First-principles data

Crystal & Symmetry & Case & Theory & Remark & Result & measured \\
\hline
c-BAs & - & interstitial Ar diffusion, path: the lowest for long-range travel, charge 0 & HSE06 & not checked against measurements & E$_{m}$ 1.83 eV; migration volume (positive if pressure raises the barrier) 4.5 Å3; rate of change of the diffusion barrier with equibiaxial tensile strain in the (001) plane, lowest value over orientations -86 meV/%; highest slope of migration energy vs. tensile biaxial strain in the (001) plane among hop orientations -16 meV/%; lower limit over orientations of the slope of hopping barrier versus tensile strain, uniaxial loading along [110] -129 meV/%; max. dE_m/dε over orientations (uniaxial stress ∥ [110], tensile ε > 0) 48 meV/% & - \\
metathesis reaction VCl4 + SiH2Cl2 → VHCl3 + SiHCl3 in the gas phase & - & - & PW6B95-D3(BJ)//ωB97X-D3(BJ) & not checked against measurements & ΔH of reaction at 298 K 40.9 kJ/mol & - \\
W$_{2}$C & P-31m & Na diffusion by exchange with a vacancy, at a W lattice site with a paired W vacancy, rich limits bounded by the pure elements or by spontaneously forming vacancies, no competing compounds included & PBEsol on r2SCAN geometries & the same calculation in r2SCAN missed its lab check; diffusion in real samples may be far faster & activation energy of diffusion with equilibrium vacancies, W-rich 5.14 eV; activation energy of diffusion with equilibrium vacancies, C-rich 5.04 eV & - \\
InAs (001) (beta2(2x4) reconstruction, otherwise clean) & - & reaction AsH3(g) + Cl* → AsH2* + HCl(g) (exchange with a surface group; the molecule's H atom bonds to the surface group's Cl atom, and the rest of the molecule stays on the surface) at a surface In atom at the trench's edge, As-H at a neighbouring site, 2.96 nm² periodic surface cell & rev-vdW-DF2//r2SCAN+rVV10 & not checked against measurements & binding energy before reaction (negative if bound) -0.49 eV; E$_{rxn}$ (separated products vs. separated reactants) 0.40 eV; reaction energy excluding product desorption (separated reactants to adsorbed products) 0.01 eV; energy cost of desorbing the gaseous product from the surface 0.39 eV & - \\
Si-N bond scission by aqueous H$_{3}$PO$_{4}$ in SiF$_{3}$-NH$_{2}$ (a model cluster for Si3N4) & - & associative pathway, 3 additional explicit waters, etchant concentration 1 mol/L & PBE0-D3(BJ)/SMD//B3LYP-D4 & this method missed its lab check & relative free energy ΔG of the adduct IM1 at 25 °C (separated reactants taken as zero) 11.9 kJ/mol & - \\
amorphous In-Ga oxide (In:Ga = 2:1) & - & Ga atom (bonded to 4 O; 3.10 Å from the defect) at an O vacancy with one H 4.1 Å away (charge -1; as H on metal; the missing O was bonded to 1 In and 2 Ga; the metals nearest to the vacant site are In at 1.6 Å, In at 1.6 Å, In at 2.9 Å, In at 3.2 Å and Ga at 3.5 Å) & r²SCAN & not checked against measurements; a learned potential made the glass; metals trap two of the electrons, and in HSE06 such forms are almost never as stable as charge +1; without the cell's charged background, about 0.2 eV higher per unit of positive charge; with the core hole its sign may differ & initial-state ΔBE(Ga 1s) vs. the Ga mean in the defect-free film 0.08 eV; initial-state Ga 1s core-level binding energy shift relative to the same atom in the defect-free structure -0.29 eV & - \\
bare InP(110) & - & band of the rock of CH3 bonded to N (the lower in wavenumber of 2 such; 3 modes per cell) at the reacting site after the step SiMe3(NMe2) → SiMe3* + NMe2*, 1.5 nm² supercell & r2SCAN+rVV10 & not checked against measurements; the product may have lower forms & infrared band strength per cell for out-of-plane polarisation 0.4 km/mol & - \\
OH-terminated amorphous SiO$_{2}$ (4.1 OH nm⁻²) & - & etch step (*O)3SiF + Cl2(g) → (*O)2SiClF + *OCl (Cl2 breaking the Si-O back bond), cleavage of the 1.63 Å bond of the Si initially coordinated by F at 1.59 Å and O at 1.60, 1.63 and 1.63 Å, cell area 1.45 nm² & HSE06-D3(BJ)//r2SCAN+rVV10 with a CCSD(T) cluster correction & not checked against measurements; one patch of a glass that a learned potential made; one site of one small amorphous model; the reference surface relaxed to a lower form; the surface is metastable, as it has a lower form & binding energy of the reactant to the surface (negative if bound) -0.42 eV; reaction energy from separated reactants to product 0.50 eV & - \\
reactant complex of the gas-phase reaction MoCp2 + SiH3NHSiH3 → MoH(N(SiH3)2)Cp2 & - & triplet; second reactant: a molecular model of an imide bridge; surface modeled: silicon nitride & PW6B95-D3(BJ)//ωB97X-D3(BJ) & not checked against measurements & relative enthalpy at 298 K (vs. separated reactants) -26.5 kJ/mol & - \\
a free-standing (001) film of 3 cation layers cut from α-PbO2-type (Pbcn) SnO2 & - & indexed on a 4.7 × 5.7 × 5.2 Å cell, bare & one-shot HSE06 on r2SCAN+rVV10 orbitals and geometries & not checked against measurements; the k-mesh can miss a band edge & ionisation potential averaged over the two faces 8.38 eV; electron affinity χ (two-surface average) 6.19 eV; theoretical electronic band gap (counting any surface states) 2.19 eV & - \\
bare (10-10) β-Si$_{3}$N$_{4}$ & - & N atom (in C6H6N; bonded to H and C, and to Si of the surface) of reacted aniline (split into C6H6N (on Si) and H (on N)), surface concentration Γ = 0.76 nm⁻² & r2SCAN ΔSCF on r2SCAN+rVV10 geometries & its lab check passed, but had no case like this; other products may be lower & N 1s BE (vs. E$_{vac}$ of the adsorbate-free surface, one-point calibration to experiment) 405.06 eV; nitrogen 1s core-electron binding energy shift (ΔCEBE) from the same level in the substrate 1.55 eV; N 1s CLS in the initial-state approximation, relative to the substrate peak 0.97 eV; relaxation contribution to the N 1s chemical shift with respect to the substrate peak 0.58 eV & - \\
formation of Mo(PF$_{3}$)$_{3}$* and NH$_{3}$* from Mo(NH$_{3}$)(PF$_{3}$)$_{3}$* on the Mo/N-terminated (001) facet of β-phase Mo$_{2}$N & - & - & harmonic transition-state theory on rev-vdW-DF2 & this method missed its lab check on barriers & log10 of the forward rate constant in s⁻¹ at 200 °C 13.0; log10 of the forward rate constant in s⁻¹ at 300 °C 13.1; log10 of the forward rate constant in s⁻¹ at 400 °C 13.1 & - \\
a free-standing (-111) film of 6 cation layers cut from monoclinic (P21/c) HfO2 & - & with 2 H2O taken up on each face, doped with 2 La for Hf and 1 O vacancy per 44 Å² cell, dopants in the second cation layer & one-shot HSE06 on r2SCAN+rVV10 orbitals and geometries & not checked against measurements; sensitive to the arrangement of H; the k-mesh can miss a band edge & ionisation energy I for the face near the dopant sites 6.88 eV; ionization energy at the surface far from the dopants 7.21 eV; surface electron affinity on the side of the slab closer to the dopants 1.24 eV; χ (surface far from the dopants) 1.57 eV; theoretical electronic band gap (counting any surface states) 5.64 eV & - \\
the gas-phase ion-pair formation e⁻ + SnCl3(SMe) → SnCl3⁻ + SMe⁺ (rearranged) + e⁻ & - & - & B2GP-PLYP-D3(BJ)//ωB97X-D3(BJ) & not checked against measurements & reaction threshold energy from thermochemistry at 0 K 6.52 eV & - \\
amorphous In-Zn oxide (In:Zn = 1:3) & - & nearest metal to an H on metal at an O vacancy holding one H (charge +1) & HSE06 on r2SCAN geometries & such values missed their lab check; a learned potential made the glass; some sites aren't minima in HSE06; some sites include a lasting rearrangement of the glass & mean abs(C_Q) of ⁶⁷Zn for 20 sites with Zn as that atom 18.1 MHz; lower end of the range of ⁶⁷Zn C_Q magnitudes across 20 sites occupied by zinc 9.7 MHz; maximum magnitude of the ⁶⁷Zn quadrupolar coupling constant C_Q over 20 sites where that atom is Zn 40.7 MHz; site-to-site variation in the absolute ⁶⁷Zn quadrupole coupling constant C_Q (1σ, 20 zinc sites) 6.9 MHz & - \\
an O vacancy near the interface of SiO2 on the polar faces of 4H-SiC (model 3) & - & 0.6 Å into the amorphous SiO2 from interface 2, the C face, (000-1), of 4H-SiC against SiO2, total charge +1, reaction: among the atoms of Si-H-C, a step that breaks C-H and Si-H and forms C-Si and O-H & r2SCAN + harmonic transition-state theory & one path at one site in one model; a more direct path may be much lower; the reactants have a lower arrangement; only H's modes are counted; no tunnelling; not checked against measurements & forward kinetic isotope effect, k$_{H}$/k$_{D}$, at 125 °C 3.0; forward kinetic isotope effect, k$_{H}$/k$_{D}$, at 400 °C 2.0 & - \\
interstitial O at the (11-21)[1-100] symmetric tilt grain boundary in hcp Ti & - & 0 K tensile test normal to the GB at fixed cross section, one O solute per 0.25 nm² of GB, bicrystal model with 36 sites, 5.1 Å smallest width and 13 Å GB spacing, elongation relative to the clean bicrystal, tension positive & RPBE & a lower structure of the boundary may exist; the cell's two boundaries interact; the boundary hardly binds this guest, so it's unlikely to reach this coverage; a rearranged structure's, as it has already given way in part & normal component of stress at 24% extension 15.0 GPa; normal component of stress at 27% extension 15.5 GPa; normal component of stress at 30% extension 15.6 GPa & - \\
N vacancy with added F near the Al$_{2}$O$_{3}$/Al$_{0.25}$Ga$_{0.75}$N(0001) interface & - & Ga-face Al$_{0.25}$Ga$_{0.75}$N(0001)/Al$_{2}$O$_{3}$, interface no. 1, 1.5 Å on the Al$_{0.25}$Ga$_{0.75}$N side & HISS & one site in one model; the defect moves or rebonds away from this site; not checked against measurements & energy of reaction for passivation, with the atomic chemical potential fixed by F$_{2}$ molecules and E$_{F}$ at the centre of the Al$_{0.25}$Ga$_{0.75}$N band gap (negative if energy is released) -3.81 eV; passivation ΔE (exothermic negative) for reaction with HF giving off 1/2 H$_{2}$, Fermi level at gap center of Al$_{0.25}$Ga$_{0.75}$N -0.77 eV & - \\
MgO/ZnO superlattice (rock salt, (110) orientation) & - & repeat unit of 1 then 1 cation planes, zero applied stress, space group P4/mmm, axes a ≤ b of the pseudocubic cell & r2SCAN+rVV10 & this method missed its lab check & soft TO mode frequency for E ∥ a 198 cm^-1; polar soft-mode frequency ω$_{SM}$ along b 198 cm^-1; soft-mode frequency (E ∥ c) 269 cm^-1; soft-mode share of the a-axis lattice permittivity 0.18; fractional soft-mode contribution to ε$_{ion}$ along b 0.18; soft-mode fraction of the ionic dielectric constant along c 0.51 & - \\
K on W's site in amorphous W36Si14N50 & - & mean over sites & r²SCAN & not checked against measurements; a learned potential made the glass; only 1 site gave a value; sites were chosen for an easy hop of the host's atom & dopant–vacancy pair binding energy, adjacent W vacancy, positive if attractive 0.89 eV & - \\
N at the Σ9 (114)[1-10] symmetric tilt grain boundary in bcc W & - & interstitial, 4.69 solute atoms/nm² & LAK + Landauer transport & the same calculation in r2SCAN missed its lab check on pure metals' clean boundaries; the solute changed the boundary's structure; the functionals differ widely on the added resistance; may not be converged & additional specific resistance due to the solute 0.31 fΩ m²; areal resistance 1.85 fΩ m²; mean probability of electron backscattering at the interface 58.6 %; area-normalised Landauer conductance, G/A 0.3166 ×10¹⁵ S/m² & - \\
W$_{2}$N & I4$_{1}$/amd & free-standing (001) nanofilm (thickness 0.79 nm), thickness 12 atomic layers, W-terminated on both sides and cleaved 0.14 Å above the next N plane, T = 300 K, transport along the less conducting of the in-plane <100> axes & PBEsol + non-self-consistent spin-orbit coupling on rescaled r2SCAN geometries & not checked against measurements & ballistic conductance per unit width G/W 4.14 G₀/nm; G$_{ballistic}$/A 0.410 ×10¹⁵ S/m²; ballistic G/A as a fraction of the bulk value 0.460; electrical conductivity normalized to the bulk value for the same constant relaxation time 0.350 & - \\
clean GaSb(110) & - & etch step (*Sb)2(*SbBr)GaBr → the surface without it + GaBr(g) (GaBr leaving; once the site has reacted with 1 Br2), surface unit cell of 1.58 nm² & r2SCAN+rVV10 & it's only for a move to another site; the saddle may be that of another motion & ΔE$_{ZPE}$ for the activation barrier -0.03 eV & - \\
amorphous In-Zn-O with In:Zn = 2:1 & - & O atom (bonded to 3 In; 2.93 Å from the defect) at an O vacancy (charge 0; the missing O was bonded to 3 In and 1 Zn; nearest metals In at 1.2 Å, In at 2.2 Å, In at 2.4 Å, Zn at 2.6 Å and In at 3.6 Å) & HSE06 on r2SCAN geometries & such values missed their lab check; a learned potential made the glass; it may ionize in a larger cell; the sign means little, as η is near 1 & nuclear quadrupole coupling constant C_Q of ¹⁷O 5.51 MHz & - \\
Ru & P6$_{3}$/mmc & Cu-F complex (substitutional Cu and off-center substitutional F on two Ru sites), supercell of 96 sites, pair distance 3.19 Å, ideal sites 2.65 Å apart, no shared host neighbours, F with 3 neighbouring Ru & RPBE on rescaled r2SCAN geometries & the same calculation in r2SCAN missed its lab check on indium's pairs in Cu and Ag; may include binding to the vacancy beside F & binding energy (positive for attraction) 0.252 eV & - \\
rupture of the Si–N linkage of Si(NH$_{2}$)F$_{2}$–NHSiH$_{3}$ (a molecular model of silicon nitride) by H$_{3}$PO$_{4}$ and H$_{3}$O⁺ acting together in water & - & 1 M pre-complexed etchant, +3 explicit H2O, associative route & ωB97M-V/SMD//B3LYP-D4 & this method missed its lab check; the vibrations don't confirm a saddle & Gibbs free energy of the first transition state (Si-O bond formation) relative to the separated reactants at 25 °C 27.0 kJ/mol & - \\
an O vacancy with 2 La in place of 2 Hf beside it near the interface of amorphous HfO2 on monolayer MoS2 & - & 1.1 Å into the amorphous HfO2 from interface 1 & r2SCAN+rVV10 & one site in one model; shallow levels aren't counted; the defect moves or rebonds away from this site; a nearby site is lower; a lower state of another sort isn't counted; includes a wider rearrangement of the stack & stable charge state with the Fermi level at the VBM of monolayer MoS$_{2}$ 1 e; most stable charge state for E$_{F}$ at the CBM of single-layer MoS$_{2}$ 0.00 e & - \\
gaseous LaCl3(NCMe) & - & name: (acetonitrile)trichlorolanthanum & G0W0@ωB97X-D3(BJ)//ωB97X-D3(BJ) & not checked against measurements & binding energy of occupied level 13 counted down from the HOMO, degenerate levels counted once 30.9 eV & - \\
boundary diffusion of the substitutional-P/Al-site-vacancy pair along the Σ3 (111) symmetric tilt boundary with [1-10] tilt axis in CsCl-type RhAl & - & - & r²SCAN & not checked against measurements & segregation energy of the defect from the RhAl lattice interior (negative = trapped at the boundary) -1.79 eV & - \\
Ni(775) & Fm-3m & unreconstructed (111) vicinal & PBEsol & not checked against measurements & vacuum work function 5.02 eV & Ni (Fm-3m): work function = 5.15 eV (clean metal electrode) \\
bare RuO2(110) & - & ordered monolayer of C6H6O (R-OH → RO* + H*, R = phenyl, H* on a surface anion), 2.55 molecules per nm², 1 per cell & BEEF-vdW on rev-vdW-DF2 geometries & not checked against measurements; r2SCAN+rVV10's magnetism here may be an artefact; without spin, though the layer may be magnetic & reaction energy per molecule relative to the uncoated surface and gas-phase molecules (negative = favorable) -1.76 eV & - \\
indium substituting for hafnium near the interface of amorphous HfO$_{2}$ on amorphous In$_{3}$GaZn$_{2}$O$_{8}$ & - & within a-HfO$_{2}$, 1.2 Å beyond interface 2, first shell of 6 O & HISS & one site in one model; involves a charge at which the stack's own anions bond to each other; the same calculation in HSE06 missed its lab check & thermodynamic charge-state transition energy (+1/-1) measured from the valence band top of amorphous In$_{3}$GaZn$_{2}$O$_{8}$ 1.77 eV & - \\